r2SCAN meta-GGA run on Fr4NpF10 in I4/m finished: magnetic moment at the Np site = 0.97 μ_B
r2SCAN meta-GGA run on RhPt2B in Cm finished: absorption cross section per particle volume (C_abs/V) for a small sphere immersed in water, 400 to 700 nm = 18 μm²/μm³, absorption cross section per particle volume (C_abs/V) for a small sphere immersed in water, 700 to 1350 nm = 3.5 μm²/μm³
r²SCAN+rVV10 run on (NH4)4Rh(NO3)Cl6 in R32 finished: E_form = -0.7 eV/atom
r2SCAN meta-GGA run on layered perovskite distrontium iridium tetroxide finished: absorption cross section per particle volume (C_abs/V) for a small sphere immersed in water, 400 to 700 nm = 11 μm²/μm³, absorption cross section per particle volume (C_abs/V) for a small sphere immersed in water, 700 to 1350 nm = 10 μm²/μm³
r2SCAN meta-GGA run on Sn2MnS3 in Pnma, #62 finished: mean Mn spin magnetic moment including the spin polarization it induces = 4.89 μ_B
r²SCAN+rVV10 run on C15H12CrN2O2S2 in P-1 finished: number of electrons in occupied 2p states per N atom = 3.5, VBM-referenced center of mass of the occupied N 2p partial DOS = -3.74 eV, number of electrons in occupied 1s states per H atom = 0.7, VBM-referenced center of mass of the occupied H 1s partial DOS = -6.19 eV, number of electrons in occupied 3d states per Cr atom = 5.2, VBM-referenced center of mass of the occupied Cr 3d partial DOS = -1.42 eV
r²SCAN+rVV10 shifted to the HSE06 gap run on Bi3Se4Br in C2/m, #12 finished: calculated absorption onset energy minus bandgap = 0.19 eV, direct absorption edge (α = 10 μm⁻¹) = 2.35 eV, absorption coefficient at 589 nm from direct transitions = 3.4 per μm, ideal solar conversion efficiency of a 0.5 micron thick PV cell without phonon-assisted absorption = 24.8 %
r2SCAN meta-GGA run on InFe8Nb3 in P3m1, #156 finished: elastic stiffness constant C11 = 277 GPa, elastic stiffness constant C12 = 96.3 GPa, elastic stiffness constant C13 = 84.1 GPa, elastic stiffness constant C33 = 286 GPa, elastic stiffness constant C44 = 68.3 GPa, elastic stiffness constant C14 = 3.8 GPa
r2SCAN meta-GGA run on ReLi5N4 in Pmmn, #59 finished: elastic stiffness constant C11 = 140 GPa, elastic stiffness constant C12 = 50.6 GPa, elastic stiffness constant C13 = 40.2 GPa, elastic stiffness constant C22 = 148 GPa, elastic stiffness constant C23 = 36.0 GPa, elastic stiffness constant C33 = 145 GPa
r2SCAN meta-GGA run on Y5Ru2Pt in I4/mcm finished: number of electrons in occupied 4d states per Y atom = 2.0, occupied Y 4d band center relative to the Fermi level = -1.94 eV, number of electrons in occupied 4d states per Ru atom = 7.6, occupied Ru 4d band center relative to the Fermi level = -1.99 eV, number of electrons in occupied 5d states per Pt atom = 9.0, occupied Pt 5d band center relative to the Fermi level = -3.33 eV
r²SCAN+U run on Mn3CoLi4O8 in C2/m, #12 finished: density of states effective mass for electrons = 1.5 m_0, effective conduction band density of states (300 K) = 4.6e+19 cm⁻³, energy offset of the next same-spin conduction band = 0.58 eV, energy distance to the bottom of the conduction band of opposite spin = 1.07 eV, hole effective mass = 1.9 m_0, hole DOS effective mass = 1.3 m_0
r2SCAN meta-GGA run on La2HTe2F in P-6m2, #187 finished: VB1–VB2 splitting = 0.00 eV
r2SCAN meta-GGA run on Mg3Fe2Ga in Fd-3m finished: gallium electric field gradient (V_zz) = -11.2 ×10²¹ V/m², η_Q(Ga) = 0.01, absolute value of the nuclear quadrupole coupling constant of gallium = 46.4 MHz, highest-frequency Ga NQR line = 23.2 MHz
r2SCAN meta-GGA run on Hf13S24 in P-1 finished: bulk modulus B_0 = 44 GPa
r2SCAN meta-GGA run on AuY in Pnma, #62 finished: bare conduction-electron plasma energy E_p = 3.13 eV, lowest principal unscreened plasma frequency = 2.79 eV, ħω of the lowest plasmon = 12.24 eV, plasmonic quality factor −ε_1/ε_2 at 633 nm = 0.41, opaque-surface solar absorptance α_sol = 41 %, luminous transmittance T_lum for a 10 nm thin film = 37 %
r²SCAN+rVV10 run on α-MnTe in P63/mmc finished: unsigned on-site spin magnetic moment (Mn, w/ SOC) = 4.35 μ_B
r2SCAN meta-GGA run on Ru2CoNb in P4/mmm, #123 finished: absolute value of the nuclear quadrupole coupling constant of cobalt = 33.1 MHz, highest-frequency Co NQR line = 7.06 MHz, ruthenium electric field gradient (V_zz) = 2.51 ×10²¹ V/m², η_Q(Ru) = 0.47, absolute value of the nuclear quadrupole coupling constant of ruthenium = 27.9 MHz, highest-frequency Ru NQR line = 8.05 MHz
r2SCAN meta-GGA run on Yb4Pb3O12 in P-1, #2 finished: E(VB) − E(VB−1) in the spin channel of the valence-band maximum = 0.01 eV
r2SCAN meta-GGA run on AlPdF6 in P-1, #2 finished: elastic stiffness constant C24 = -32.0 GPa, elastic stiffness constant C25 = 15.3 GPa, elastic stiffness constant C26 = -5.9 GPa, elastic stiffness constant C34 = 7.4 GPa, elastic stiffness constant C35 = -6.7 GPa, elastic stiffness constant C36 = -5.4 GPa
r2SCAN meta-GGA run on Co12Nb2P7 in P-6, #174 finished: ρλ product along the least favorable axis = 91.6 ×10⁻¹⁶ Ω m², spin polarization of the current = 44 %
r²SCAN+rVV10 run on AuAgSr2Sb2 in P-6m2, #187 finished: L* (CIELAB colour) = 78, a* = -4, yellowness (b*) = 2, CIELAB chroma = 4
r²SCAN+rVV10 run on C13HF9N2 in P-1 finished: ⟨V_Bader⟩(C) = 8.0 Å^3, ⟨V_Bader⟩(H) = 2.5 Å^3, ⟨V_Bader⟩(N) = 12.5 Å^3, ⟨V_Bader⟩(F) = 15.2 Å^3
r2SCAN meta-GGA run on PtLuGe in Pnma, #62 finished: number of electrons in occupied 4s states per Ge atom = 1.3, occupied Ge 4s band center relative to the Fermi level = -9.39 eV, number of electrons in occupied 4p states per Ge atom = 3.0, occupied Ge 4p band center relative to the Fermi level = -3.63 eV
r²SCAN+rVV10 run on Pb4TeSe3 in Cmmm finished: density of states effective mass for electrons = 0.21 m_0, effective conduction band density of states (300 K) = 2.5e+18 cm⁻³, energy separation between the two lowest conduction bands = 0.40 eV, hole effective mass = 0.15 m_0, hole DOS effective mass = 0.22 m_0, effective DOS N_v (T = 300 K) = 2.6e+18 cm⁻³